Calculated properties

PBEsol on rescaled r²SCAN geometries gives the substitutional Mn-Mn pair on Ru sites in hexagonal ruthenium in P6_3/mmc, #194 (AFM pair configuration, d = 2.67 Å vs 2.65 Å on the ideal lattice, 4 host neighbors in common, 96-site cell) (remark: the same calculation in r2SCAN missed its lab check on indium's pairs in Cu and Ag; the functionals find different magnetic states) a pair binding energy (positive when binding is favorable) of -0.028 eV.
RPBE on rescaled r²SCAN geometries predicts that the substitutional-interstitial Ti-N pair (Ti on the Al site) in cubic ruthenium aluminide in Pm-3m, #221 (CsCl prototype, 108-site supercell, pair distance 3.41 Å, 2 common host neighbours, N coordinated by 2 Al and 4 Ru) (remark: not checked against measurements) has a pair binding energy (positive when binding is favorable) of -0.048 eV.